Computed values

Formula  Space group  Method  Formation energy [eV atom⁻¹]
YScAg2  P4/mmm  r2SCAN+D3(BJ)  -0.3